Rb2NaTmF6 (I4/m) by DFT (r2SCAN) → formation energy -3.63 eV/atom
Nb3Ir3Pt2 (P42/n) by DFT (r2SCAN) → formation energy -0.63 eV/atom
tetragonal Co1 Th1 (I4<sub>1</sub>/amd, No. 141) by r²SCAN+rVV10 → formation energy -0.15 eV/atom
KCa23Zr3TaO32 (Cm) by r²SCAN0 → formation energy -3.28 eV/atom
trigonal B9 Mg2 V4 (P-3m1, No. 164) by DFT (r2SCAN) → formation energy -0.62 eV/atom
tetragonal Sc2 W7 (I4/mmm, No. 139) by DFT (r2SCAN) → formation energy 0.07 eV/atom
tetragonal Be1 Cd4 S5 (I-4, No. 82) by DFT (r2SCAN) → formation energy -0.87 eV/atom
monoclinic Al4 Ge3 O12 (C2/c, No. 15) by DFT (r2SCAN) → formation energy -2.57 eV/atom